Calculated properties

According to HSE06, an Ir interstitial in zinc-blende GaAs in F$\bar{4}$3m (charge +2, spin 1/2, about Cs symmetry, nucleus: As with 4 Ga at 2.45 to 2.46 Å, 6.16 Å from the atom with the most spin, mean of 2 alike) has an arsenic-75 quadrupolar coupling constant C$_{Q}$ of 13.5 MHz, an EFG asymmetry parameter η of 0.54, a Voronoi spin population of the atom of 0.017 electrons, a s contribution to the site's PAW-sphere spin magnetisation of 0.002 electrons and an integrated p spin density inside the atomic PAW sphere of 0.009 electrons.